crystal & symmetry & system & theory & γ_surf [J/m2] \\
\hline
arsenopyrite-type FeAsSe (11-1) surface & - & spin-unpolarized & r²SCAN & 1.2 \\
rhombohedral CaCoO2 (10-14) surface & R-3m & - & r²SCAN & 0.8 \\
rhombohedral KBa7Bi3Te3 (13-41) surface & R3 & - & r2SCAN+rVV10 & 0.6 \\
orthorhombic RbMnZnAs2 (010) surface & Cccm & - & r²SCAN & 0.3 \\